First-principles data

Pb2In3GaO8 (R-3m) by r²SCAN → energy of formation -1.68 eV/atom
PbCdSn2S4 (Pm), 2D form, 1L by r2SCAN+rVV10 → energy of formation -0.54 eV/atom
LaIrZn (P-62m) by GGA-PBEsol → energy of formation -0.57 eV/atom
Hf2PtS2TeSe3 (Cm) by r2SCAN+D3(BJ) → energy of formation -1.11 eV/atom
LaLuW3O12 (Cc) by LDA (remark: doubtful: it includes the strain energy of another functional's geometry) → energy of formation -2.95 eV/atom
La2Au4Ag3 (Fmmm) by GGA-PBEsol → energy of formation -0.49 eV/atom
FePd2S2 (Ibam) by GGA-PBEsol → energy of formation -0.44 eV/atom
Mg2TeS (Cmmm) by GGA-PBEsol → energy of formation -1.07 eV/atom
Ga2Al2PSbAs2 (Pm) by GGA-PBEsol → energy of formation -0.30 eV/atom
HfZr2 (Cmcm) by GAM (remark: doubtful: it includes the strain energy of another functional's geometry) → energy of formation 0.00 eV/atom
Ti5RhCo4 (P4/mmm) by HSE06 (remark: doubtful: it includes the strain energy of another functional's geometry) → energy of formation -0.60 eV/atom
TaNb5Ga2N2 (Amm2) by GGA-PBEsol → energy of formation -0.80 eV/atom
SrPdZnGa2 (I-4m2) by PET-OMat-S (machine-learned potential) → energy of formation -0.52 eV/atom
SnPb5SeS5 (Pm) by HSE06 → energy of formation -0.52 eV/atom
Sr2SiF8 (C2/m) by r2SCAN+SOC (remark: doubtful: it includes the strain energy of another functional's geometry) → energy of formation -3.89 eV/atom
Cd4TeS2Se (Cm) by LAK (remark: doubtful: it includes the strain energy of another functional's geometry) → energy of formation -0.79 eV/atom
CaLa2Ag5Au (Amm2) by PET-OMat-S (machine-learned potential) → energy of formation -0.39 eV/atom
LiBa3SrB3N6 (R-3m) by HSE06 → energy of formation -1.09 eV/atom
Ta3NbV2N3 (P1) by GGA-PBEsol → energy of formation -1.05 eV/atom
V2CdBr6 (C2/m) by LDA (remark: doubtful: it includes the strain energy of another functional's geometry) → energy of formation -1.25 eV/atom
PtAu4Ag4 (I4/mmm) by GGA-PBEsol → energy of formation -0.04 eV/atom
SrPbSn2O6 (I-42m) by MACE-MPA-0 (machine-learned potential) → energy of formation -1.96 eV/atom
BaAl4O7 (C2/c) by WC (remark: doubtful: it includes the strain energy of another functional's geometry) → energy of formation -3.08 eV/atom
Ge4S2SeTe (P21/m) by HSE06 (remark: doubtful: it includes the strain energy of another functional's geometry) → energy of formation -0.09 eV/atom